Calculated properties

compound  system  method  remark  passivation reaction energy (negative if exothermic) exchanging atoms with O2 molecules and H2 molecules (Fermi level at mid-gap of GaN) [eV]  passivation reaction energy (negative if exothermic) from H2O, releasing 1/2 H2 (Fermi level at mid-gap of GaN) [eV]
N3≡Ga• + OH near the polar-face SiO2/GaN interface  0.7 Å deep in GaN, interface 1, Ga-face (0001) GaN/SiO2  HISS  one site in one model; the site was built around H, so may be tight; a lower structure may be missing; the passivant also bonds to other atoms; its depth differs with its charge; not checked against measurements  -2.98  -0.22